Computed values

Cu2HgGeSe3S in Cm was studied in HSE06 + SOC, where its smallest eigenvalue of the electron effective-mass tensor equals 0.091 m_0, its electron effective mass along the heaviest direction equals 0.11 m_0, its m$_{e}$* (DOS) equals 0.089 m_0, its 300 K effective density of conduction-band states N$_{C}$ equals 6.6e+17 cm^-3, its hole effective mass m$_{h}$* equals 0.55 m_0 and its hole effective mass along the lightest direction equals 0.30 m_0.
Within DFT-r2SCAN, SrRuO3 in Cmmm is found to have a heat of formation of -2.0 eV/atom.
Within r2SCAN+rVV10, CsPHS$_{3}$ in Cm, #8 is found to have a m$_{e}$* (DOS) of 0.73 m_0, a 300 K effective density of conduction-band states N$_{C}$ of 1.6e+19 cm^-3, an energy separation between the two lowest conduction bands of 0.77 eV, a hole effective mass m$_{h}$* of 1.4 m_0, a DOS effective mass m*$_{DOS}$ (holes) of 2.3 m_0 and a valence band effective density of states N$_{v}$ at room temperature of 9e+19 cm^-3.
Within DFT-r2SCAN, SrIr$_{2}$PdGa$_{4}$ in R$\bar{3}$m, #166 is found to have a ⟨V$_{Bader}$⟩(Sr) of 20.0 Å^3, a ⟨V$_{Bader}$⟩(Ir) of 23.7 Å^3, a ⟨V$_{Bader}$⟩(Pd) of 15.2 Å^3 and a ⟨V$_{Bader}$⟩(Ga) of 15.5 Å^3.